{"compound": "rhombohedral Mn3Ti3S8", "space_group": "R-3m, No. 166", "method": "r2SCAN", "calculated band gap [eV]": 0.0}
{"compound": "monoclinic FeRh2Se4", "space_group": "C2/m, No. 12", "method": "r2SCAN", "per-atom electron population of the occupied Fe(3d) states": 6.5, "occupied Fe 3d band center relative to the valence band maximum [eV]": -3.16, "per-atom electron population of the occupied Rh(4d) states": 8.0, "occupied Rh 4d band center relative to the valence band maximum [eV]": -2.83, "per-atom electron population of the occupied Se(4p) states": 4.4, "occupied Se 4p band center relative to the valence band maximum [eV]": -3.87}
{"compound": "orthorhombic Ba2VSe3F2", "space_group": "Pnma, No. 62", "method": "HSE06", "calculated band gap [eV]": 2.0}
{"compound": "SrPtZnAl", "space_group": "R3m", "method": "r2SCAN", "E_form [eV per atom]": -0.8}
{"compound": "HfRuPtAl", "space_group": "I-4m2", "method": "r2SCAN", "bare plasma frequency ω_pl [eV]": 4.94, "r.m.s. Fermi speed [×10⁵ m/s]": 8.53, "product of resistivity and mean free path [×10⁻¹⁶ Ω m²]": 17.2, "ω_p,min [eV]": 1.00, "largest principal plasma frequency [eV]": 8.45, "product of bulk resistivity and mean free path (ρ_0λ) along the optimal axis [×10⁻¹⁶ Ω m²]": 5.91}
{"compound": "hexagonal YZnSn", "space_group": "P63/mmc, No. 194", "method": "r2SCAN", "real part of the dielectric constant at a wavelength of 633 nm": 3.1, "imaginary part of the relative permittivity at 633 nm": 28}
{"compound": "cubic TlF3", "space_group": "Im-3, No. 204", "method": "r2SCAN", "distance between the nearest thallium and fluorine atoms [Å]": 2.16}
{"compound": "orthorhombic BaIn4Ga", "space_group": "Cmcm, No. 63", "method": "r2SCAN", "reflectance at 450 nm [%]": 69, "reflectance at 550 nm [%]": 70, "reflectance at 633 nm [%]": 72, "reflectance at 650 nm [%]": 72}
{"compound": "tetragonal Sr2CrWO6", "space_group": "I4/mmm, No. 139", "method": "r2SCAN+U shifted to the HSE06 gap", "refractive index at 589 nm (E ⊥ c)": 2.44, "refractive index n in the crystallographic c direction at λ = 589 nm": 2.51}
{"compound": "cubic Fr2TlAuCl6", "space_group": "Fm-3m, No. 225", "method": "r2SCAN+rVV10", "max. NQR freq. (Cl) [MHz]": 19.0}
{"compound": "cubic Y12Ni6In", "space_group": "Im-3, No. 204", "method": "r2SCAN", "E_form [eV per atom]": -0.3}
{"compound": "Rb2CrBr2Cl2", "space_group": "Cmce", "method": "r2SCAN+U+rVV10", "mean Rb Bader volume [Å3]": 28.0, "mean Cr Bader volume [Å3]": 11.6, "mean Br Bader volume [Å3]": 43.0, "mean Cl Bader volume [Å3]": 27.7}